Simulation summary

compound  system  functional  remark  result
a-Al2O3 (7.2 F/nm²)  surface Al atom (bonded to F and 3 O, and to C of the adsorbate; 1.4 Å below the adsorbate-free surface's top heavy atom) beside intact adsorbed GaEt3, coverage 0.90 per nm²  r²SCAN on r²SCAN+rVV10 geometries  one small patch, and a learned potential made the glass; the surface is metastable, as it has a lower form; a bond of the surface opens  Bader charge of Al (ground state) 2.49 e; Bader charge of Al (with the core hole, counting its charge) 2.78 e
clean AlN(10-10) surface  surface Al atom (bonded to 3 N, and to Cl of the adsorbate; level with the adsorbate-free surface's top heavy atom; one of 2 alike) beside reacted Si2Cl6 (split into Cl4Si2 (on Al and N) and 2 × Cl (on Al)), coverage 1.08 per nm²  r²SCAN on r²SCAN+rVV10 geometries  other products may be lower  Bader charge of Al (ground state) 2.40 e; Bader charge of Al (with the core hole, counting its charge) 2.53 e; range of the initial-state Al 2p3/2 shifts over the like atoms (highest less lowest) 0.05 eV